DFT results

[DFT (r2SCAN)] silver magnesium fluoride AgMgF₅ in C2/c, gap: G0W0, wavelength: 589, thickness: 500: calculated Kane parameter Ep for the transition across the lowest direct bandgap = 0.00 eV
[DD-RSH-CAM with spin-orbit coupling] zinc blende BePo: calculated band gap Eg = 1.56 eV
[hybrid DFT (HSE06)] KPt₇C₁₅N₁₅ in C2: calculated band gap Eg = 4.11 eV
[hybrid DFT (HSE06)] beta-PtI2 in P21/c: calculated band gap Eg = 2.07 eV
[DFT (r2SCAN)] orthorhombic SnLi₄S₄: formation energy per atom = -1.21 eV/atom
[r2SCAN+rVV10] rubidium gold tungsten oxide Rb₇Au₃W₂O₈ in P4̄2m: ρ = 4.95 g cm⁻³, ΔE vs. competing phases = 208 meV atom⁻¹, cohesive energy Ec = 4.39 eV/atom
[DFT-PBEsol] YbRhIn5 in P4/mmm: lowest principal resistivity ρ_min at 300 K (phonon scattering only) = 11.44 μΩ-cm, resistivity anisotropy ρ_max/ρ_min = 1.36, resistivity due to phonon scattering at 77 K, calculated with Ziman's formula = 2.53 μΩ-cm, temperature coefficient of the phonon-limited resistivity at 300 K = 0.35 % per K, Drude scattering time τ at 300 K = 19.5 fs, unscreened plasma energy ħω_p calculated with the PBEsol functional = 4.47 eV
[DD-r2SCANH with spin-orbit coupling] MgZnSn2O6 in R3: minimum direct energy gap less the fundamental gap with the dielectric-dependent hybrid DD-r²SCANH = 0.15 eV
[DFT (r2SCAN)] LiYPt₂ intermetallic in Fm3̄m: formation energy per atom = -0.93 eV/atom
[hybrid DFT (HSE06)] NbK₂SbO₆ in I4/mmm (remark: without LO-TO splitting): highest-frequency Γ mode without LO–TO splitting = 878 cm-1
[r2SCAN+rVV10] rhenium tin arsenide Re₃SnAs₆ in R3̄m: V/N = 17.4 A^3/atom
[DFT (r2SCAN)] hafnium titanium antimonide Hf₂TiSb in Cmcm: V/N = 20.3 A^3/atom
[phonons alone in r2SCAN, at 300 K] NiCaSiN in P4/nmm: electron λ_mfp (300 K, r2SCAN) = 9.7 nm
[r2SCAN+D4] HTeO2F in P212121: formation energy per atom = -1.39 eV/atom
[r2SCAN+rVV10, averaged at 300 K] CaMn2Bi2 in P-3m1: direction-averaged hole mass = 0.39 mₑ
[DFT (r2SCAN)] lithium magnesium bromide Li₂MgBr₄ in Pmn2₁: calculated band gap Eg = 5.28 eV
[DFT (r2SCAN)] Re₃Al intermetallic in P6₃/mmc: formation energy per atom = -0.02 eV/atom
[DFT (r2SCAN)] InMnAsSe in R3m: V/N = 26.9 A^3/atom
[DFT (r2SCAN)] Pd₄ZnAl₃ intermetallic in Im3̄m: calculated band gap Eg = 0.00 eV
[DFT-PBEsol] NaTl₂Bi intermetallic in Fm3̄m: magnetic moment = 0.00 μ_B/atom
[r2SCAN+rVV10, from the Fermi surface] ThBC in Cmcm: mean plasma frequency = 4.15 eV
[r2SCAN+rVV10] KSi₄Se₁₀H₃ in R3: calculated band gap Eg = 2.89 eV
[DFT (r2SCAN)] BiLiSeBr₂ in Cmcm: optical dielectric constant = 6.37
[DFT (r2SCAN)] half-Heusler RhThSb: optical dielectric constant = 17.99, lowest zone-center optical phonon frequency = 116 cm-1, highest Γ-point phonon frequency including LO–TO splitting = 158 cm-1